Simulation summary

Compound	Symmetry	Case	Functional	Remark	Computed band gap [eV]	experiment
BaCa4Te5	P63/mmc	-	hybrid DFT (HSE06)	-	2.14	-
silver tetrathioarsenate	No. 31	-	hybrid DFT (HSE06)	-	1.57	-
ThV$_{2}$Al$_{20}$	No. 227	-	DFT (r2SCAN)	-	0.00	-
PrPt$_{6}$B$_{2}$	No. 191	-	DFT (r2SCAN)	4f levels left out	0.00	-
FrPaO$_{3}$	No. 221	-	hybrid DFT (HSE06)	-	4.53	-
thulium tritelluride	No. 63	-	rev-vdW-DF2	4f levels left out	0.00	-
anti-NiAs-type rhodium monoboride	-	-	DFT-PBE	-	0.00	-
germanous oxide	No. 62	-	hybrid DFT (HSE06)	-	1.92	-
K$_{2}$ZnO$_{2}$	No. 72	start: r²SCAN	GW (G0W0 from r2SCAN)	-	4.50	-
Rb4TiO4	P-421c	-	hybrid DFT (HSE06)	-	4.67	-
Pd$_{11}$Tl$_{5}$	No. 123	-	DFT (r2SCAN)	-	0.00	-
ThCBr	No. 12	-	hybrid DFT (HSE06)	-	0.00	-
weberite-type cadmium pyroantimonate	-	-	hybrid DFT (HSE06)	-	2.60	-
YAgTe$_{2}$	No. 156	-	hybrid DFT (HSE06)	-	1.79	-
K$_{2}$SrBr$_{3}$Cl	No. 81	-	hybrid DFT (HSE06)	-	5.60	-
TaSbO4	C2/c	-	DFT (r2SCAN)	-	2.75	TaSbO4 (phase not stated): band gap 3.7 eV (powder)